Computed values

| Crystal | System | Theory | Remark | Nuclear quadrupole coupling constant C_Q of ¹⁷O [MHz] |
|---|---|---|---|---|
| amorphous InGaZnO4 of low density (5.24 g/cm³) | O atom (bonded to 2 In and 2 Zn; to 2 In and 1 Zn without the defect; 3.28 Å from the defect) at an O vacancy holding two H (charge +2; as one H on metal and a hydroxyl; the missing O was bonded to 2 In and 2 Zn; nearest metals Zn at 1.9 Å, Zn at 2.0 Å, In at 2.3 Å, In at 2.7 Å and Ga at 3.5 Å) | HSE06 on r²SCAN geometries | such values missed their lab check; a learned potential made the glass | -2.01 |